DFT results

| Compound | Symmetry | System | Functional | Result | lab value |
|---|---|---|---|---|---|
| tetragonal lanthanum rhodium palladium germanide (LaRhPdGe2) | P4/nmm, tetragonal | - | DFT-r2SCAN | bulk elastic modulus 129 GPa | - |
| orthorhombic barium silver chloride (BaAg2Cl6) | Immm, orthorhombic | - | r²SCAN+rVV10 | ρ_calc 4.01 g/cc; E_hull (compound itself excluded from the hull) 22 meV per atom; atomization energy per atom 3.20 eV/atom; DOS(EF) 0.33 per eV per atom | - |
| orthorhombic iron aluminum germanide (Fe14AlGe) | Cmmm, orthorhombic | - | DFT-r2SCAN | maximum local magnetic moment 2.85 μB; saturation magnetic polarisation Js 2.19 T; abs(P(EF)) 34 %; FM stabilisation energy against the most favourable competing order 48 meV per magnetic atom | - |
| monoclinic Sc-Zr compound Sc2Zr | C2/m, monoclinic | (100)-oriented surface | DFT-r2SCAN | work function Φ 2.9 eV | - |
| fluorite-type BaF2 | - | - | diffusion Monte Carlo on cohesion (with LDA's fixed nodes) | E_coh (DMC) 5.41 eV/atom | cohesive energy = 1533 kJ/mol, or 5.296 eV per atom (atomization energy of the solid, per formula unit) |
| orthorhombic Ti-Au-Ga compound Ti6AuGa5 | Immm, orthorhombic | - | DFT-r2SCAN | ρ_calc 7.33 g/cc; E_hull (compound itself excluded from the hull) -4 meV per atom; atomization energy per atom 4.33 eV/atom; DOS(EF) 0.45 per eV per atom | - |
| triclinic C4H2ON3ClF6 | P-1, triclinic | - | r²SCAN+D4 | ρ_calc 2.06 g/cc; E_hull (compound itself excluded from the hull) 301 meV per atom | - |
| tetragonal Zr-Au-Be compound Zr2AuBe2 | P4/mbm, tetragonal | - | DFT-r2SCAN | ρ_calc 8.43 g/cc; E_hull (compound itself excluded from the hull) -57 meV per atom; atomization energy per atom 4.91 eV/atom; DOS(EF) 0.50 per eV per atom | - |
| trigonal Pt-Ag compound PtAg2 | P-3m1, trigonal | (01-11)-oriented surface | DFT-r2SCAN | work function Φ 4.7 eV | - |
| CaAl2O(BO3)2 | R-3c | - | DFT-r2SCAN | shear modulus 40 GPa; elastic modulus 106 GPa | - |
| Li2Fe5Si5O16 | P1 | - | r²SCAN+U | volume 13 Å³ per atom | - |
| Cu2ZnCl4 | I-42m | (110) surface | DFT-r2SCAN | surface energy per unit area 0.2 J/m² | - |
| Bi2ClF5 | Immm | - | r²SCAN+rVV10 | ρ_calc 7.28 g/cc; E_hull (compound itself excluded from the hull) 20 meV per atom; atomization energy per atom 3.77 eV/atom | - |
| tetragonal KZnAsO4 | I-4, tetragonal | - | DFT-r2SCAN | net spin moment 0.0 μB per atom | - |
| rhombohedral InGeSe | R-3m, rhombohedral | - | DFT-r2SCAN | volume 28 Å³ per atom | - |
| Ba3Ru2O9 | R-3c | - | DFT-r2SCAN | bulk elastic modulus 79 GPa | - |
| orthorhombic strontium cadmium sulfide (Sr3CdS4) | Pmmm, orthorhombic | - | derived from AFQMC on cohesion (with the RPA's size correction) | electron correlation contribution to the cohesive energy 1.26 eV/atom | - |
| CuCd2AlSe4 | I-42m | - | derived from DFT (r²SCAN) | r²SCAN bandgap before the G₀W₀ correction 0.94 eV | - |
| monoclinic strontium calcium oxide (Sr5CaO6) | C2/m, monoclinic | - | DFT-HSE06 | calculated smallest direct band-gap energy Eg,dir 4.95 eV | - |
| Mn7GeN2 | P4/mmm | - | DFT-r2SCAN | bulk elastic modulus 108 GPa | - |
| BaV3O8 | P21/m | - | r²SCAN+U | shear modulus 32.8 GPa; elastic modulus 86 GPa | - |
| cubic zirconium niobium carbide (Zr3NbC4) | Pm-3m, cubic | - | DFT-r2SCAN | ρ_calc 6.85 g/cc; E_hull (compound itself excluded from the hull) 17 meV per atom; atomization energy per atom 7.66 eV/atom; DOS(EF) 0.22 per eV per atom | - |
| tetragonal magnesium mercury cadmium selenide (MgHgCd2Se4) | I-42m, tetragonal | - | the RPA on the bulk modulus (on r²SCAN's orbitals) | bulk modulus K calculated within the RPA 53.4 GPa | - |
| monoclinic K2Na2Gd4Nb2O13 | C2/c, monoclinic | - | DFT-HSE06 | calculated band gap 5.5 eV | - |